First-principles data

gas-phase dissociative ionization e⁻ + Ta(NtBu)(NMe2)3 → Ta(NtBu)(NMe2)2⁺ + NMe2 + 2 e⁻ / r2SCAN-D4//ωB97X-D3(BJ) (remark: not checked against measurements) / 0 K thermochemical threshold energy 9.58 eV
H/Ge(100)-(2×1) at 1 ML coverage (one H on each dimerized Ge), band of the C-H stretch of CH2 bonded to C and N (the higher in wavenumber of 2 such; one mode per cell) at the reacting site after the step Ge-H* + Hf(NEtMe)4 → Ge-Hf(NEtMe)3* + HNEtMe, 1.3 nm² cell / r2SCAN+rVV10 (remark: not checked against measurements; this method's intensities are noisy on Si and Ge, and weak ones by twofold or more; the product may have lower forms) / out-of-plane IR intensity per cell 1.0 km/mol
gas-phase dissociative ionization e⁻ + MoCpF2 → MoF2⁺ + Cp + 2 e⁻ / B2GP-PLYP-D3(BJ)//ωB97X-D3(BJ) (remark: not checked against measurements; a ground state's spin is unsure) / 0 K thermochemical threshold energy 12.45 eV
amorphous form of Ta₄₀W₃₅Si₂₅, without spin / r²SCAN (remark: not checked against measurements; a learned potential made the glass) / density 14.70 g/cc / density of states at the Fermi level 0.52 states/(eV atom)
reaction Ru(CH2CHCHCH2)(PhEt)* → Ru(PhEt)* + CH2CHCHCH2* on Ru(0001), PhEt: ethylbenzene / RPBE//rev-vdW-DF2 (remark: DFT didn't follow the whole path) / energy barrier for the surface reaction from the adsorbed initial state 0.87 eV / apparent activation energy relative to the gas-phase reactant 0.46 eV
N₂ molecule at an interstitial site in amorphous InGaZnO with an In:Ga:Zn ratio of 1:1:4, mean over sites beside voids, Fermi level at the conduction band minimum, against N2 gas / HSE (remark: a learned potential made the glass; not checked against measurements; without dispersion) / energy of formation for charge state 0 1.21 eV
gas-phase reaction TiH(OEt)3 → Ti(OEt)2 + EtOH / transition-state theory on CCSD(T)//PBE0-D3(BJ) (remark: not checked against measurements; the saddle lies below the separated products; the products need a change of spin) / log10 of the high-pressure-limit rate constant in s⁻¹ at 200 °C -12.5 / log10 of the high-pressure-limit rate constant in s⁻¹ at 300 °C -7.8 / log10 of the high-pressure-limit rate constant in s⁻¹ at 400 °C -4.6
clean InP(110), reaction SiH4(g) → SiH3* + H* (dissociative adsorption; SiH3 goes to the P atom and H to the In atom) at two top atoms that surface each other across a trough (bare In and bare P), 1.47 nm² cell / r2SCAN+rVV10 (remark: its k-points omit Γ, so the gap may be too wide) / calculated energy gap of the unreacted thin slab including surface states 1.96 eV / calculated band gap of the thin slab at the transition state (surface states included) 1.94 eV / calculated thin-slab band gap including surface states with the products adsorbed 1.89 eV
w-ZnO:Sr with Sr at 8.33% of cation sites, stress-free, one quasi-random Zn44Sr4O48 cell, single domain / HSE (remark: the same calculation in r2SCAN+rVV10 missed its lab check) / piezoelectric strain coefficient d33 12.7 pm/V / piezoelectric strain coefficient d31 -6.0 pm/V / piezoelectric strain coefficient d15 -10.7 pm/V / thin-film piezoelectric coefficient d33,f along c, substrate-clamped 6.42 pm/V
dissociative electron ionisation of an isolated MoOF₂ molecule into MoF₂⁺, atomic oxygen and 2 outgoing electrons / ωB97M-V//ωB97X-D3(BJ) (remark: not checked against measurements; unsure, as CCSD(T) disagrees) / 0 K thermochemical threshold energy 15.31 eV
Al–CH₃CH(CH₂)CH₃ bond scission in Al(CH₃CH(CH₂)CH₃)2Cl* yielding Al(CH₃CH(CH₂)CH₃)Cl* and CH₃CH(CH₂)CH₃* on the Al/Rh-terminated RhAl(110) slab / r2SCAN+rVV10//rev-vdW-DF2 (remark: this method puts whole depositions too far uphill; an adsorbate has partly split) / reaction energy with each species adsorbed separately 0.10 eV
gaseous Ir(hfac)⁻, doublet, anion of: (hexafluoroacetylacetonato)iridium / B2GP-PLYP-D3(BJ)//ωB97X-D3(BJ) / electronic energy of the quartet relative to the doublet 0.36 eV
a-InGaZnO₄ at a low density of 5.24 g/cm³, O atom (bonded to 2 In and 2 Zn; 3.10 Å from the defect) at an O vacancy holding one H (charge +1; as H on metal; the missing O was bonded to 1 In, 1 Ga and 1 Zn; nearest metals In at 2.1 Å, Zn at 2.4 Å, Ga at 3.3 Å, In at 3.5 Å and Zn at 3.7 Å) / r²SCAN (remark: not checked against measurements; a learned potential made the glass; includes a lasting rearrangement of the glass; without the cell's charged background, about 0.2 eV higher per unit of positive charge; with the core hole its sign may differ) / initial-state O 1s binding energy relative to the average for oxygen in the defect-free film 0.16 eV / initial-state O 1s core-level binding energy shift relative to the same atom in the defect-free structure -0.08 eV
ionization equilibrium C₅H₂F₆O₂ ⇌ H⁺ + C₅HF₆O₂⁻ (aqueous), ligand, in any protonation state: hexafluoroacetylacetonate / ωB97M-V/SMD//B3LYP-D4 with 12 explicit outer waters (remark: the method's mean absolute error on like measurements is 1.1 log units) / dissociation constant (pKa, 25 °C) -2.1 / standard reaction free energy ΔG° at 25 °C -12.1 kJ mol⁻¹
amorphous 1:1:2 indium-gallium-zinc oxide, O atom (bonded to 1 In, 1 Ga and 1 Zn; 3.01 Å from the defect) at an O vacancy holding one H (charge -1; as H on metal; the missing O was bonded to 2 Ga and 1 Zn; nearest metals In at 1.8 Å, Zn at 2.1 Å, Ga at 2.7 Å, In at 3.0 Å and Ga at 3.1 Å) / LAK on r2SCAN geometries (remark: such values missed their lab check; a learned potential made the glass; it may ionize in a larger cell; metals trap two of the electrons, and in HSE06 such forms are almost never as stable as charge +1) / ¹⁷O quadrupolar coupling constant C_Q 3.88 MHz
amorphous ternary Ga-Zn-O oxide, Ga:Zn = 1:5 by atom count / HISS (remark: a learned potential made the glass; larger cells give narrower gaps) / calculated E_g including tail states 3.41 eV
AlH₂(CH₃)* → AlH(CH₃)* + H* on Al/Ir-terminated IrAl(110) / optB88-vdW//rev-vdW-DF2 (remark: the same calculation in rev-vdW-DF2 missed its lab check) / apparent activation energy relative to the gas-phase reactant -3.46 eV
pristine MgO(100), O atom (bonded to H and C) of intact adsorbed acetic acid, coverage 0.71 per nm² / HSE06 ΔSCF on r2SCAN+rVV10 geometries (remark: at best metastable, as a reacted form is lower; less sure, as electrons probably drifted into a level that the hole pulls down) / O 1s binding energy (referenced to the vacuum level of the adsorbate-free surface, calibrated to one measured line) 540.10 eV / O 1s binding energy shift relative to the substrate peak 6.41 eV
excess oxygen atom in a-Ru₃₇Ta₃₇N₂₆, in one cell, at the highest saddle of the easiest endless path, with nearby atoms Ru 2.01, Ta 2.01, Ta 2.02 Å away, without zero-point energy / PBEsol on rescaled r2SCAN geometries (remark: not checked against measurements; for H in metallic glasses such barriers are mostly above the measured ones; a learned potential made the glass) / permeation activation energy (per atom, referenced to gas-phase triplet O₂) -0.72 eV / activation energy for diffusion 2.93 eV
a-SiCN:H (21 at.% H, Si₄₆N₃₂C₂₆H₂₈), reaction Si-N + HF → Si-F + H-N of one molecule with one Si-N bond, at one 1.77 Å bond picked for a low transition state, with the attacked Si bonded to 1 H and 3 N, and the leaving N to 3 Si at angles of 113° and 116° to the bond / r2SCAN+rVV10 (remark: the glass is a bond-switching model; this glass's gap and easiest reactions may be those of defects) / zero-point correction ΔE_ZPE for the intact molecule adjacent to the bond before reaction (vs. isolated molecule and pristine glass) 0.03 eV / zero-point correction to E_TS, with the free gas and the empty glass as reference 0.07 eV / ZPVE contribution to the reaction energy ΔE_r (w.r.t. the gas-phase reactant and guest-free glass) 0.12 eV
a-SiO₂ with a low mass density, reaction Si-O + HF → Si-F + H-O of one molecule with one Si-O bond, at one 1.61 Å bond picked for a low transition state, with the attacked Si bonded to 4 O, and the leaving O to 2 Si at an angle of 125° to the bond / transition-state theory on r2SCAN+rVV10 (remark: not checked against measurements; the glass is a bond-switching model; may be several orders of magnitude too high; the highest of 2 saddles; no tunnelling or back reaction) / common logarithm of the rate constant in s⁻¹ at T = 25 °C, given a molecule neighboring the bond 2.0 / log10 of the number of reactions per bond per second at 25 °C when equilibrated with the gas at 1 bar -0.3
gas-phase ligand exchange Ir(acac)(CO)2 + Al(CH3)2Cl → IrCl(CO)2 + Al(acac)(CH3)2, acac: acetylacetonate / r2SCAN-D4//ωB97X-D3(BJ) (remark: not checked against measurements) / ΔH_rxn at 298 K -11.1 kJ mol⁻¹
O₃ adsorption complex on clean Ta(110), coverage 0.81 per nm², reacted: split into 3 × O (on Ta), 2 O-O bonds opened / r2SCAN+rVV10 / shortest O-Ta bond length between adsorbate and surface 2.01 Å
CuAu-ordered Ga₀.₅Al₀.₅As in P4̄m2, Zn-for-Al substitution (ZnAl), an ordered alloy / DD-RSH-CAM (remark: may be too deep; this method missed its lab check) / (0/-1) acceptor level above the valence band 0.31 eV / (0/-1) acceptor level below the conduction band 1.72 eV
NbRuB in Pmma, r2SCAN structure, axes b < c < a / r²SCAN / average carrier speed at the Fermi level 3.35 ×10⁵ m/s
bixbyite In₂O₃, Al-for-In substitution (AlIn), on the In site with 6 O neighbours at a mean 2.18 Å, net spin 1 μB at charge +1 and 0 μB at charge 0, in a metastable form at charge +1 / HISS (remark: such barriers missed their lab check, and real ones can be far lower) / classical thermal barrier for electron capture from the 1D configuration-coordinate model, starting charge state +1 0.26 eV
CH₃CHCH₂* → CH₂CHCH₂* + H* on Co/Si-terminated CoSi(100) / rev-vdW-DF2 / C-H separation at the saddle point for the dissociating bond 1.58 Å / TS imaginary mode frequency with a frozen slab (absolute value) 819 cm⁻¹ / net Bader charge of the adsorbate at the transition state -0.70 e / change in forward activation energy on including zero-point energy -0.13 eV
product complex of the gas-phase reaction Hf(CH3O)3Cp + HOSiH2OSiH2OH → Hf(OSiH2OSiH2OH)(CH3O)2Cp + CH3OH, singlet; path: direct proton transfer from the second OH; second reactant: a molecular model of a pair of neighbouring silanols; surface modeled: silica / ωB97X-D3(BJ) / Hf–O separation for the bond created by the reaction 2.00 Å / Mayer bond index of the Hf-O bond that the reaction creates 0.88 / H–O distance for the shorter bond formed in the reaction 0.98 Å / MBO of the shorter H–O bond formed by the reaction 0.91 / H–O distance for the longer bond formed in the reaction 1.00 Å / H-O Mayer index, longer of the reaction's new bonds 0.84
zinc blende Zn0.67Mg0.33O with Be on 16.7% of the cation sites, stress-free, one quasi-random Zn24Mg16Be8O48 cell / r2SCAN+rVV10 (remark: not checked against measurements) / cell parameter a 4.415 Å
wurtzite Ga0.75Sc0.25N with Lu on 16.7% of the cation sites, stress-free, one quasi-random Ga28Sc12Lu8N48 cell, lowest unconstrained path found for polarization reversal in 48 formula units / HSE06 on r2SCAN+rVV10 geometries (remark: not checked against measurements) / transition-state energy for polarization switching, relative to the initial polar state 63.3 meV per formula unit
bare W(110), reaction [C5H4N]* + Mo(PhEt)2 → [C5H4N]Mo(PhEt)* + PhEt (Mo(PhEt)2 = bis(ethylbenzene)molybdenum) at a full inhibitor layer of pyridine (bound by pyridine → C5H4N* + ½ H2; 4.7 per nm²), 1.48 nm² cell / optB88-vdW//r2SCAN+rVV10 (remark: not checked against measurements; from a constrained structure, not a true saddle) / reaction barrier from the adsorbed state 5.23 eV
wz-AlN:Ca,Zr with 16.7% Ca and 16.7% Zr as percentages of all cation sites, (0001) film at +1% biaxial strain, one quasi-random Al32Ca8Zr8N48 cell / DFT-LDA (remark: not checked against measurements) / cell parameter a 3.318 Å / c-axis lattice constant 5.023 Å